Q: What does PBEsol give for In4PSb3 (space group P3m1, trigonal)?
A: The volume is 32.2 Å3/atom.